Computed values

Crystal & Space group & Case & Theory & Remark & Result \\
\hline
PbZn3Te4 & P-43m & - & HSE06 & - & calculated min. direct gap 1.850 eV \\
BaLaNa$_{2}$ & P4/mmm & fixed BaCa$_{2}$La cell & HSE06 & - & N(E) within ~0.2 eV of E$_{F}$ 1.456 states/eV per atom; mean Fermi velocity ⟨v$_{F}$⟩ 2.370 10⁵ m/s \\
lithium zinc phosphate (LiZnPO$_{4}$) & I-4 & [100] axis strained by +1%, remaining dimensions unchanged & HSE06 & - & calculated min. direct gap 7.104 eV \\
Au$_{2}$MgSc & P4/mmm & - & r²SCAN & - & phonon contribution to the basal-plane electrical resistivity at 300 K 14.93 uOhm cm; phonon resistivity ρ$_{ph}$ parallel to c at T = 300 K 12.30 uOhm cm; electron-phonon coupling strength λ 0.479; conduction-electron mean free path at 300 K 7.398 nm \\
PdS$_{2}$Ta & R-3m & - & HSE06 & - & calculated VBM–CBM gap 0.00 eV \\
LaCuO3 & R-3c & +2.4% uniaxial strain along [11-20], other dimensions held & MACE-MPA-0 (machine-learned potential) & - & strain energy per atom 4.758 meV per atom; uniaxial stress σ (positive in tension) 5.134 GPa \\
Si$_{5}$Sn & Imm2 & - & AK13 & - & direction-averaged optical dielectric constant 11.06; n$_{∞}$ (orientational average) 3.325 \\
In2Ga2NP2As & Pmm2 & - & LDA & - & volume 20.2 Å3/atom \\
AsCd$_{3}$ClI$_{2}$ & Pm & - & HSE06 & - & frequency of the lowest Γ-point optical mode (negative values denote imaginary frequencies) 24.50 cm^-1 \\
AuBrI$_{3}$K$_{5}$ & Cm & - & r²SCAN & - & static dielectric constant ε$_{0}$ 5.3 \\
Al$_{3}$CuP$_{2}$Se$_{2}$ & P-4m2 & biaxially strained by +1% in the (001) plane & PBEsol & doubtful & direction-averaged optical dielectric constant 8.336; n$_{∞}$ (orientational average) 2.887 \\
HgSe$_{4}$SiTl$_{2}$ & I-42m & biaxially strained by +3% in the (100) plane & PET-OMat-S (machine-learned potential) & - & strain energy per atom 7.609 meV per atom; mean in-plane stress σ$_{∥}$ (positive = tensile) 1.355 GPa \\
NbW$_{3}$ & Pmm2 & - & r²SCAN & - & electron-phonon coupling strength λ 0.687; conduction-electron mean free path at 300 K 3.528 nm \\
PtV$_{5}$ & P-1 & - & MACE-MPA-0 (machine-learned potential) & - & volume 13.7 Å3/atom \\
MgRu$_{2}$Ti & P4/mmm & - & PBEsol & - & θ$_{D}$ from elastic constants 427.9 K \\
LaS$_{2}$Y & R-3m & - & r²SCAN & - & a-axis lattice constant 3.996 angstrom; unit-cell parameter c 20.15 angstrom; density 5.218 g/cm3; ⟨d$_{NN}$⟩ 2.813 angstrom \\